First-principles data

| compound | symmetry | theory | calculated VBM–CBM gap [eV] |
|---|---|---|---|
| BaAgIn6 | P4/mmm | optB88-vdW | 0.00 |